First-principles data

amorphous InGaZnO4 (a-InGaZnO4), Ga atom (bonded to 4 O at 1.84 to 1.87 Å), defect-free, quenched sample 1 / HSE06 on r2SCAN geometries (remark: such values missed their lab check; a learned potential made the glass) / nuclear quadrupole coupling constant C_Q of ⁷¹Ga -8.4 MHz
a-InGaZnO (In:Ga:Zn = 1:1:4), Ga atom (bonded to 4 O; 3.23 Å from the defect) at interstitial H (charge +1; as a hydroxyl; nearest metals Zn at 2.5 Å, Zn at 2.5 Å, Zn at 2.6 Å, Zn at 2.7 Å and Ga at 3.2 Å) / HSE06 on r2SCAN geometries (remark: such values missed their lab check; a learned potential made the glass) / nuclear quadrupole coupling constant C_Q of ⁷¹Ga 5.9 MHz
amorphous In-Ga-O with In:Ga = 1:1, Ga atom (bonded to 4 O at 1.78 to 1.93 Å), defect-free, quenched sample 3 / r2SCAN (remark: such values missed their lab check; a learned potential made the glass; the sign means little, as η is near 1) / nuclear quadrupole coupling constant C_Q of ⁷¹Ga -21.7 MHz / ηQ 0.94
a-InGaZnO (In:Ga:Zn = 2:2:1), Ga atom (bonded to 4 O at 1.80 to 1.88 Å), defect-free, quenched sample 7 / r2SCAN with semicore states (remark: such values missed their lab check; a learned potential made the glass) / nuclear quadrupole coupling constant C_Q of ⁷¹Ga -19.5 MHz
amorphous In-Ga-Zn oxide (In:Ga:Zn = 2:1:2), Ga atom (bonded to 4 O at 1.82 to 1.88 Å) (the lower in coupling of 2 such), defect-free, quenched sample 1 / LAK on r2SCAN geometries (remark: such values missed their lab check; a learned potential made the glass) / nuclear quadrupole coupling constant C_Q of ⁷¹Ga -17.4 MHz
amorphous In-Ga-Zn oxide (In:Ga:Zn = 4:2:3), Ga atom (with a share of the trapped electrons; neighbours O at 1.89, 1.91 and 1.91 Å; nearest metal Zn at 2.71 Å; 1.69 Å from the defect) at an O vacancy (charge 0; the missing O was bonded to 1 In, 1 Ga and 2 Zn; nearest metals Ga at 1.7 Å, Zn at 1.9 Å, Zn at 2.0 Å, In at 2.9 Å and Ga at 3.2 Å) / LAK on r2SCAN geometries (remark: such values missed their lab check; a learned potential made the glass) / nuclear quadrupole coupling constant C_Q of ⁷¹Ga -13.4 MHz / ηQ 0.72
amorphous Ga2O3 (a-Ga2O3), Ga atom (bonded to 5 O; 3.42 Å from the defect) at an O vacancy holding one H (charge -1; as H on metal; the missing O was bonded to 3 Ga; nearest metals Ga at 1.6 Å, Ga at 1.6 Å, Ga at 2.1 Å, Ga at 3.3 Å and Ga at 3.4 Å) / r2SCAN (remark: such values missed their lab check; a learned potential made the glass; metals trap two of the electrons, and in HSE06 such forms are almost never as stable as charge +1) / nuclear quadrupole coupling constant C_Q of ⁷¹Ga 6.0 MHz / ηQ 0.84
a-InGaZnO (In:Ga:Zn = 10:1:1), Ga atom (bonded to 4 O; 3.90 Å from the defect) at interstitial H (charge +1; as a hydroxyl; nearest metals In at 2.5 Å, In at 2.6 Å, Zn at 2.8 Å, In at 3.1 Å and Ga at 3.3 Å) / LAK on r2SCAN geometries (remark: such values missed their lab check; a learned potential made the glass) / nuclear quadrupole coupling constant C_Q of ⁷¹Ga -19.1 MHz